DFT results

r²SCAN run on NbNi4IrCuTe2 (space group I-4m2, No. 119) finished: volume = 16.7 A^3/atom
r²SCAN+rVV10 run on InAl3Sb4 (space group Pmm2) finished: volume = 30.4 A^3/atom